When a 2D slab of arsenic trisulfide [P21/c, no. 14] (1-layer) is calculated with LDA, the electron affinity χ is 4.08 eV. We ran PBE+D3(BJ) on Ga2NP [R3m, no. 160] (remark: doubtful: it includes the strain energy of another functional's geometry) and found that its E_form is -0.18 eV/atom. When the (001) facet of osbornite (titanium nitride) (8.5 Å thick film) is calculated with SevenNet-0 (machine-learned potential), the surface energy σ is 1.41 J/m². When a B1 zirconium nitride(001) slab (13.8 Å thick film) is calculated with revPBE (remark: doubtful: it includes the strain energy of another functional's geometry), the surface energy σ is 1.17 J/m².